1. gas-phase bond fission of TaOBr₂ yielding TaBr₂ + O: ωB97M-V//ωB97X-D3(BJ) (remark: not checked against measurements; a ground state's spin is unsure) bond dissociation energy at 0 K 8.06 eV
2. amorphous 3:2:1 indium-gallium-zinc oxide, In atom (bonded to 6 O; 2.71 Å from the defect) at interstitial H (charge -1; as a hydroxyl; nearest metals Zn at 2.3 Å, Ga at 2.5 Å, In at 2.7 Å, In at 2.7 Å and In at 2.7 Å): HSE06 on r2SCAN geometries (remark: such values missed their lab check, which had only other elements; a learned potential made the glass; it may ionize in a larger cell; metals trap two of the electrons, and in HSE06 such forms are almost never as stable as charge +1; includes a lasting rearrangement of the glass) ¹¹⁵In quadrupole coupling C_Q (eQV_zz/h) 129 MHz
3. B- and P-doped silica glass with B:P:Si = 3:2:14 (simulated as Si₂₈B₆P₄O₇₅), reaction P-O + HF → P-F + H-O of one molecule with one P-O bond, at one 1.56 Å bond picked as typical, with the attacked P bonded to 4 O, and the leaving O to 1 P and 1 Si at an angle of 134° to the bond: r2SCAN+rVV10 (remark: barely checked against measurements; the glass is a bond-switching model; probably about 0.2 eV too low, to judge by coupled cluster on molecules; the highest of 2 saddles; the H passes by way of another atom; a higher saddle may lie on the way) TS energy (relative to the isolated molecule and bare glass) 0.80 eV, ETS − E(lowest state of the molecule beside the bond) 1.40 eV
4. H/Si(110) surface, H-covered everywhere but the reaction site, reaction BH3(g) → BH2* + H* (dissociative adsorption) at two bonded surface atoms (bare Ge and bare Ge), 1.25 nm² cell: transition-state theory on rev-vdW-DF2//r2SCAN+rVV10 (remark: r2SCAN+rVV10 missed its lab check on barriers) log₁₀ of the first-order rate constant for reaction from the adsorbed state, in s⁻¹, at 400 °C 12.2
5. amorphous InGaZnO₄, O atom (neighbours In at 2.10 Å (which has 5 O), In at 2.22 Å (6 O), In at 2.24 Å (5 O), In at 2.39 Å (6 O)), defect-free, quenched sample 2, 1 eV broadening, energy scale calibrated to ZnO's measured peak: r2SCAN with half a core hole (remark: not checked against measurements; a learned potential made the glass) σ_peak (O K-edge absorption, 1st of 4 peaks) 1.59 Mb, X-ray absorption cross-section σ at the 2nd of 4 O K-edge peaks 0.76 Mb, absolute height of the 3rd of 4 oxygen K-edge absorption peaks 0.88 Mb, O K-edge absorption cross section at the 4th of 4 peaks 0.38 Mb
6. W substituting for Al at the Σ5 (310)[001] symmetric tilt grain boundary in RuAl with the CsCl structure, one solute atom per 0.84 nm²: PBEsol (remark: not checked against measurements) free-surface minus interface segregation energy per solute atom (Rice-Wang, negative = embrittling), with the most stable site on either fracture surface -0.21 eV
7. Rh(PF₃)₂* fragmentation step giving Rh(PF₃)* + PF₃* on an Rh(211) slab: harmonic transition-state theory on RPBE//rev-vdW-DF2 (remark: the saddle is mainly another motion than the bond's breaking) log10 k_fwd (s⁻¹) at 200 °C 11.3, log10 k_fwd (s⁻¹) at 300 °C 11.5, log10 k_fwd (s⁻¹) at 400 °C 11.6, log10 kb (s⁻¹ per site, unit coverages) at 300 °C 8.1
8. pristine Cu(111), band of the Cu-S stretch of S bonded to C and two Cu (mixed with the skeletal bend at S bonded to C and two Cu; skeletal bend at CH2 bonded to C and S; one mode per cell) at the reacting site after the step EtSH → SEt* + H* (EtSH dissociates at a bond to H), 0.9 nm² cell: r2SCAN+rVV10 (remark: not checked against measurements; the product may have lower forms) IIR per cell (E ⊥ surface) 2.5 km/mol
9. rhodium aluminide in Pm3̄m, tantalum on an aluminum site at an antiphase domain boundary lying on (110), with a shift of 1/2[1-11], after sliding sideways from the ideal structure: r2SCAN QTAIM charge of Ta in the site adjacent to the fault plane 1.46 e, nearest-neighbour distance of Ta at the site closest to the fault plane 2.545 Å, Bader charge of Ta far from the fault 1.54 e, Ta nearest-neighbour distance far from the fault plane 2.604 Å, relaxation volume far from the fault 7.5 Å3
10. CHF3 adsorbed on hydroxylated α-Al2O3(0001), with 15.3 bridging OH per nm², coverage 0.73 per nm², intact: RPBE-D3//r2SCAN+rVV10 (remark: not checked against measurements) electronic adsorption energy ΔE_ads, exothermic negative -0.38 eV
11. MeCpH adsorbed on α-cristobalite SiO2(101) with 4.9 single silanols per nm², coverage 0.61 per nm², intact: r2SCAN+rVV10 minimum non-bonding separation of adsorbate C from surface H 2.11 Å
12. reaction Co(acac)2(g) + 2 SiH4(g) → CoSi2(s) + 2 CH2CCHCCH(g) + 3 H2(g) + 4 H2O(g), acac: acetylacetonate: rev-vdW-DF2 (remark: this method missed its lab check, putting depositions too far uphill) electronic reaction energy ΔEr 5.55 eV, ΔG at 200 °C with each gas at 1 bar 0.77 eV, ΔG at 300 °C with each gas at 1 bar -0.15 eV, ΔG at 400 °C with each gas at 1 bar -1.08 eV
13. silicon in Fd3̄m, (110) cleavage through a layer of substitutional Ge on Si sites, 1.19 Ge per nm² or 1 per 4 primitive cells of the plane, neutral cell, cut between atomic planes 1.92 Å apart: PBEsol on rescaled r2SCAN geometries (remark: not checked against measurements) change in relaxed ideal work of fracture per Ge atom (energy at the new surface minus that in the bulk, negative if embrittling) -0.31 eV, relative change in relaxed cleavage energy compared with the pristine crystal -1.8 %, Griffith work of fracture after relaxation (both fracture surfaces together) 3.16 J m⁻²
14. ZB gallium arsenide, Sc incorporated on the Ga sublattice (Sc_Ga), neutral: r2SCAN + T-matrix and Boltzmann transport (remark: this method missed its lab check) defect density threshold for 10% suppression of κph at T = 300 K 1.1e+19 per cm³, defect density threshold for 50% suppression of κph at T = 300 K 1.9e+20 per cm³
15. GaN(0001) surface with three Cl atoms per four surface Ga atoms, surface N atom (bonded to 4 Ga; 2.8 Å below the surface's top heavy atom; one of 12 alike): HSE06 ΔSCF on r2SCAN+rVV10 geometries (remark: its lab check passed, but had no case like this; the slab has an unscreened polarization field; the slab's own field lowers the top's lines by roughly 0.2 eV against the substrate's) N 1s relative binding energy (substrate line set to zero) -0.07 eV
16. step in which adsorbed CH₃CCHC(CH)O and adsorbed O react to give adsorbed CH₃CCHC(C)O and adsorbed OH on Mo(321): rev-vdW-DF2 (remark: not checked against measurements) surface reaction energy ΔE, each adsorbate in its own cell 0.16 eV
17. Cl atom transfer from adsorbed AlCl₂I to the Al-terminated θ-CuAl₂(001) surface, leaving AlClI*: RPBE//rev-vdW-DF2 (remark: this method puts whole depositions too far uphill) surface reaction energy ΔE, each adsorbate in its own cell 0.03 eV
18. the gas-phase dissociation VOBr2⁻ → VOBr + Br⁻: ωB97M-V//ωB97X-D3(BJ) (remark: not checked against measurements; unsure, as CCSD(T) disagrees) fragmentation energy at 0 K 3.05 eV
19. cubic diamond (carbon), substitutional Au atom (Au_C), neutral, 3 unpaired electrons: HSE06 (partly with r2SCAN force constants) + T-matrix and Boltzmann transport (remark: the same calculation in r2SCAN missed its lab check; leaves out scattering by the defect's spin or reorientation; rough, as it's largely extrapolated to long waves; from a small supercell, whose images affect the defect strongly) lattice part of the thermal conductivity at 300 K with 1 × 10²¹ defects per cm³ 93.1 W/m·K
20. hydroxylated m-HfO₂(1̄11) slab with 2.3 singly coordinated and 2.3 bridge-bonded OH groups per nm² of surface, surface Hf atom (bonded to 6 O, and to O of the adsorbate; 1.8 Å below the adsorbate-free surface's top heavy atom) beside intact adsorbed iPrOH, coverage 0.76 per nm²: HSE06 ΔSCF on r2SCAN+rVV10 geometries (remark: its lab check passed, but had no case like this; its calibration, in a metal, may not carry over; less sure for a transition metal in a compound) Hf 4f7/2 core-level binding energy (CLBE, from the surface's pre-adsorption vacuum level, aligned to one measured peak) 21.48 eV
21. gas-phase bond fission of CrO₂Cl yielding CrO₂ + Cl: PBE0-D3(BJ)//ωB97X-D3(BJ) (remark: not checked against measurements; the double hybrid and the other functionals disagree) bond dissociation energy at 0 K 3.53 eV
22. amorphous 1:2:1 indium-gallium-zinc oxide, Zn atom (with a share of the trapped electrons; neighbours O at 1.97, 2.02 and 2.22 Å; nearest metal Ga at 2.44 Å; 2.02 Å from the defect) at an O vacancy holding one H (charge -1; as H on metal; the missing O was bonded to 3 Ga; nearest metals Ga at 1.4 Å, Zn at 2.0 Å, Ga at 2.3 Å, Zn at 3.0 Å and Ga at 3.2 Å): LAK ΔSCF on r2SCAN geometries (remark: not checked against measurements; a learned potential made the glass; metals trap two of the electrons, and in HSE06 such forms are almost never as stable as charge +1; without the cell's charged background, about 0.2 eV higher per unit of positive charge) core-electron binding energy shift ΔCEBE of Zn 2p from the Zn mean in the defect-free film 0.08 eV
23. Sb-doped SiGe (F-43m, 2.2×10²⁰ cm⁻³, 0.926% of Ge sites substituted), ordered alloy, periodic array of neutral dopants, at the undoped r2SCAN lattice, no spin-orbit coupling: LAK on r2SCAN geometries (remark: not checked against measurements) computed forbidden energy gap of the dopant-free host 1.112 eV
24. amorphous 3:1:2 indium-gallium-zinc oxide, O atom (bonded to 1 In, 1 Ga and 2 Zn at 1.94 to 2.24 Å), defect-free, quenched sample 1: HSE06 on r2SCAN geometries (remark: such values missed their lab check; a learned potential made the glass) NQCC C_Q for ¹⁷O 3.03 MHz
25. gas-phase dissociative electron attachment e⁻ + TiCp(OMe)3 → Ti(OMe)3⁻ + Cp: r2SCAN-D4//ωB97X-D3(BJ) (remark: not checked against measurements) 0 K thermochemical limit for the reaction 3.12 eV
26. gas-phase bond fission of NbF₅(NH₃) yielding NbF₄(NH₃) + F: B2GP-PLYP-D3(BJ)//ωB97X-D3(BJ) (remark: not checked against measurements) bond dissociation energy at 0 K 5.47 eV
27. titanium trialuminide in I4/mmm, V_Ti–F complex, F next to 3 Al: r2SCAN+rVV10 on rescaled r2SCAN geometries (remark: not checked against measurements) interstitial F–vacancy binding energy without zero-point correction (positive = attractive) 1.63 eV, Eb(F–vacancy) for interstitial F (positive = bound, incl. r²SCAN ZPE) 1.65 eV
28. aniline adsorbed on Co(0001), with a full layer of H in fcc hollows, coverage 1.19 per nm², intact: rev-vdW-DF2 (remark: not checked against measurements) electronic adsorption energy ΔE_ads, exothermic negative -0.63 eV
29. gas-phase reaction e + Fe(CO)₄(NH₃) → NH₃⁺ + Fe(CO)₄ + 2e: B2GP-PLYP-D3(BJ)//ωB97X-D3(BJ) (remark: not checked against measurements; the double hybrid and the other functionals disagree; a ground state's spin is unsure; spin-contaminated) 0 K thermochemical limit for the reaction 12.33 eV
30. amorphous In-Ga-Zn oxide (In:Ga:Zn = 5:1:3), O atom (bonded to 1 In, 1 Ga and 1 Zn; 2.84 Å from the defect) at an O vacancy holding one H (charge +1; as H on metal; the missing O was bonded to 2 In, 1 Ga and 1 Zn; nearest metals Ga at 2.0 Å, In at 2.3 Å, In at 2.5 Å, Zn at 2.5 Å and In at 3.4 Å): LAK on r2SCAN geometries (remark: such values missed their lab check; a learned potential made the glass) NQCC C_Q for ¹⁷O 4.68 MHz
31. gas-phase reaction SrCp2 + H2O → SrCp(OH) + CpH: PBE0-D3(BJ) (remark: not checked against measurements) reaction enthalpy change, ΔH_rxn (298 K) 69.5 kJ/mol, molar reaction entropy Δ_rS_m at 298 K and 1 bar 15 J/(mol K)
32. Ge-H oxidation of the Ge model cluster GeH(GeH₃)₂-H by HO₂⁻(aq), 6 further explicit waters, etchant at 1 mol/L, one-step oxidation: ωB97M-V/C-PCM//B3LYP-D4 (remark: this method missed its lab check; the change with temperature is unreliable; probably too high, as this functional overestimates saddles with a long O-O bond; ωB97M-V's barriers for Ge and SiGe are far above those from measured etch rates) base-10 logarithm of the per-bond Eyring rate in s⁻¹ at 80 °C and an etchant concentration of 1 mol L⁻¹ -10.5